{"compound": "clean (111) surface of aluminum", "system": "Cl atom (bonded to Al of the surface; Cl-surface Al 2.09 Å) of the adsorbed product of the step MoO2Cl* → MoO2* + Cl* (earlier: MoO2Cl2 dissociates at its bond to Cl), surface coverage 0.91 nm⁻²", "method": "RPBE ΔSCF on r²SCAN+rVV10 geometries", "remark": "not checked against measurements; the product may have lower forms", "Cl 2p3/2 binding energy shift relative to Cl bonded to Mo in gas-phase MoO2Cl2 (work function of the adsorbate-free surface added) [eV]": -3.23}
{"compound": "O(2×2)/Ru(0001) surface with hcp-site O at 1/4 ML coverage", "system": "Cl atom (in Cl4Mo; bonded to Mo, and to Ru of the surface; one of 3 alike) of reacted MoCl5 (split into Cl4Mo (on Ru) and Cl (on Ru)), surface coverage 0.99 nm⁻²", "method": "r²SCAN ΔSCF on r²SCAN+rVV10 geometries", "remark": "not checked against measurements; other products may be lower", "Cl 2p3/2 binding energy shift relative to Cl bonded to H in gas-phase HCl (work function of the adsorbate-free surface added) [eV]": -3.68, "initial-state component of the Cl 2p3/2 binding energy shift with respect to Cl bound to H in gaseous HCl, vacuum-referenced by adding the adsorbate-free surface's work function [eV]": 0.76, "screening term in ΔEB(Cl 2p3/2) relative to H-bound Cl in HCl(g), with the adsorbate-free work function φ added to the Fermi-referenced EB [eV]": -4.44}